Simulation summary

Ni3Fe (I4/mmm), Ga on the Fe site, 1 out of 8; MACE-MPA-0 (machine-learned potential); substitution energy E_sub: -0.56 eV
Sb2Te3 (Pnma), neutral Te vacancy (site 2 of 3), 40-atom cell; PBE+D3(BJ); average nearest-neighbor outward relaxation at the defect site: -0.051 Å; largest displacement of a host atom: 0.188 Å